First-principles data

MgO [Fm-3m], N on O's site next to Sc on Mg's site, charge 0, C4v symmetry | HSE06 at r2SCAN's lattice | N–Sc bond length at the defect 2.000 Å